Simulation summary

When a nearest-neighbor Be_Ga–F_i pair in wurtzite GaN (charge 0, C1 symmetry) is calculated with r2SCAN meta-GGA, the F-N bond distance at the defect site is 1.534 Å, the Be-F bond distance at the defect site is 1.622 Å and the total spin magnetic moment is 0 μ_B.